Calculated properties

tetragonal Ni₆RuZn [P4/mmm] by r²SCAN → largest site-resolved magnetic moment 1.59 Bohr magnetons, magnetization 0.71 T, absolute spin polarisation at the Fermi level 32 %, E(lowest non-FM order) − E(FM) 58 meV per magnetic atom